Simulation summary

V_O + F near the interface of m-HfO2(001) on amorphous SiO2, 0.7 Å into the monoclinic HfO2 from interface 1 by TASK (remark: one site in one model; shallow levels aren't counted; its rebonding leaves an atom further out short of a bond) -> stable charge state (EF at VBM of monoclinic HfO2) 1 e, q_stable (EF at CBM of m-HfO2) -1 e